Calculated properties

Calculations on a surface Zr atom (bonded to 6 O, and to N of the adsorbate; 0.9 Å below the adsorbate-free surface's top heavy atom; one of 2 alike) beside intact adsorbed SiH(NMe2)3 on clean m-ZrO2(-111) (adsorbate coverage of 0.75 per nm²) with r2SCAN on r2SCAN+rVV10 geometries (remark: less sure, as electrons probably drifted into a level that the hole pulls down) yield a Bader charge of Zr with the core hole (hole charge included) of 2.62 e.